DFT results

wurtzite GaN (space group P63mc), neutral N vacancy, 36-atom cell | PBE (remark: doubtful) | net spin moment of the cell: 0.420 μB | largest spin moment on one atom: 0.034 μB
YZnAsO (space group P4/nmm), (100) surface, 7.9 Å film | LDA | ionization potential: 3.71 eV
Sn3TiS7Se, neutral Sn monovacancy (next to 5 S and 1 Se) in a sheet, 36 atoms per supercell | PBEsol (remark: doubtful) | electron affinity: 5.52 eV
TlSbPBr (11-20) (space group No. 160), 7.9 Å thick | LDA (remark: doubtful: it includes the strain energy of another functional's geometry) | surface energy: 0.35 J/m2